{"formula": "BeAg2GeS4", "sg": "I-42m", "case": "on the lattice of BeAg2SnS4", "xc": "r²SCAN", "computed minimum direct band gap [eV]": 0.954}